Computed values

AlPd2 in Pnma, #62, (010) face, t_film = 6.2 Å; EAM (force field) (remark: doubtful: this method may have relaxed the cell to another structure than the given one); surface energy γ: 1.4 J/m2
CuPt-ordered Ga2AsSb in R3m, (11-20) surface, 6.3 Å film; PET-OMat-S (machine-learned potential); surface energy γ: 0.5 J/m2
NiPtCoFe3 in P3m1, #156, (11-20) face, t_film = 6.0 Å; PET-OMat-S (machine-learned potential); surface energy γ: 2.0 J/m2
PbSiGe2 in P3m1, (11-20) surface, 6.3 Å film; DFT-r2SCAN (remark: doubtful: it includes the strain energy of another functional's geometry); surface energy γ: 0.8 J/m2
Sc2GaN3 in P-3m1, (10-10) surface, 5.4 Å film; SevenNet-0 (machine-learned potential); surface energy γ: 1.7 J/m2
MoHfN2 in P-6m2, #187, (11-20) face, t_film = 10.8 Å; DFT-PBEsol; surface energy γ: 1.6 J/m2
Bi2In2Ni3 in C2/m, #12, (001) face, t_film = 5.1 Å; DFT-PBEsol; surface energy γ: 0.5 J/m2
NiPtCo in P4/nmm, #129, (100) face, t_film = 3.9 Å; SevenNet-0 (machine-learned potential); surface energy γ: 2.0 J/m2
InSc2N3 in P-3m1, (10-10) surface, 5.6 Å film; DFT-PBE; surface energy γ: 2.6 J/m2
B1 ZnO, (110) face, t_film = 10.6 Å; PET-OMat-S (machine-learned potential); surface energy γ: 1.4 J/m2
WMoSi4 in P4/mmm, (110) surface, 4.5 Å film; optB88-vdW (remark: doubtful: it includes the strain energy of another functional's geometry); surface energy γ: 2.2 J/m2
NbTa2C3 in P-62m, #189, (10-11) face, t_film = 10.0 Å; optB88-vdW (remark: doubtful: it includes the strain energy of another functional's geometry); surface energy γ: 2.4 J/m2
Cr2WSi6 in C222, #21, (001) face, t_film = 6.4 Å; MACE-MPA-0 (machine-learned potential); surface energy γ: 1.8 J/m2
AlAg in P-6m2, #187, (11-20) face, t_film = 5.8 Å; PET-MAD-S 1.6 (machine-learned potential); surface energy γ: 1.0 J/m2
chalcopyrite CdGeAs2 in I-42d, (110) surface, 4.2 Å film; DFT-PBE (remark: doubtful: it includes the strain energy of another functional's geometry); surface energy γ: 0.4 J/m2
NiRb2F6 in Fm-3m, #225, (110) face, t_film = 8.9 Å; DFT-PBE (remark: doubtful: it includes the strain energy of another functional's geometry); surface energy γ: 0.2 J/m2
beta-Lu2Si2O7, (110) face, t_film = 5.3 Å; DFT-r2SCAN (remark: doubtful: it includes the strain energy of another functional's geometry); surface energy γ: 1.3 J/m2
Ta2TiN3 in I4/mmm, #139, (001) face, t_film = 6.5 Å; DFT-PBEsol; surface energy γ: 1.4 J/m2
ZrN in P6_3/mmc, #194, (10-10) face, t_film = 5.5 Å; DFT-r2SCAN (remark: doubtful: it includes the strain energy of another functional's geometry); surface energy γ: 1.6 J/m2
CuCo in P-6m2, #187, (11-20) face, t_film = 4.9 Å; DFT-PBE (remark: doubtful: it includes the strain energy of another functional's geometry); surface energy γ: 2.5 J/m2
fcc Cu, (110) face, t_film = 19.3 Å; PET-OMat-S (machine-learned potential); surface energy γ: 1.7 J/m2; vs lab value: Cu (Fm-3m): mean surface energy = 1.67 J/m² (solid-vapour, used for boundary data at 1065 C)
wurtzite CdSe in P6_3mc, #186, (10-10) face, t_film = 3.7 Å; rVV10 (remark: doubtful: it includes the strain energy of another functional's geometry); surface energy γ: 0.3 J/m2
Al2Ti in Cmmm, #65, (010) face, t_film = 18.1 Å; PET-MAD-S 1.6 (machine-learned potential); surface energy γ: 1.7 J/m2
zincblende CdO, (110) face, t_film = 10.9 Å; r²SCAN+D4 (remark: doubtful: it includes the strain energy of another functional's geometry); surface energy γ: 1.0 J/m2; vs lab value: CdO (Fm-3m): mean surface energy = 0.5 J/m² (rough surface enthalpy from heat of dissolution of powder, heat of solution calorimetry)
In4CuAg in I422, #97, (100) face, t_film = 6.8 Å; PET-MAD-S 1.6 (machine-learned potential); surface energy γ: 0.6 J/m2
AuCuSn8 in C222, (100) surface, 9.7 Å film; DFT-r2SCAN (remark: doubtful: it includes the strain energy of another functional's geometry); surface energy γ: 0.5 J/m2
Sn2Si3CGe4 in Cm, #8, (010) face, t_film = 3.9 Å; r²SCAN+D3(BJ) (remark: doubtful: it includes the strain energy of another functional's geometry); surface energy γ: 0.8 J/m2
alpha-quartz SiO2 in P3221, (0001) surface, 9.2 Å film; r²SCAN+rVV10 (remark: doubtful: it includes the strain energy of another functional's geometry); surface energy γ: 2.6 J/m2; vs lab value: SiO2 (quartz, P3121): mean surface energy = 0.78 J/m² (powder)
IrWO4 in Cmmm, #65, (010) face, t_film = 10.1 Å; WC (remark: doubtful: it includes the strain energy of another functional's geometry); surface energy γ: 1.1 J/m2
chalcopyrite AgAlSe2 in I-42d, (110) surface, 6.3 Å film; DFT-PBEsol; surface energy γ: 0.4 J/m2
rutile CoF2, (100) face, t_film = 11.5 Å; CHGNet 0.3.0 (machine-learned potential); surface energy γ: 0.4 J/m2
ZrHfN in Cmmm, #65, (100) face, t_film = 7.5 Å; DFT-r2SCAN; surface energy γ: 2.2 J/m2